DFT results

Calculations on Ge4BiSb3S4Te6 (Cm) with DFT-HSE06 (remark: doubtful: it includes the strain energy of another functional's geometry) yield an excess enthalpy over a mechanical mixture of R3m Ge2Bi2S2Te3 and R3m Ge2Sb2S2Te3 of 2.914 meV/atom.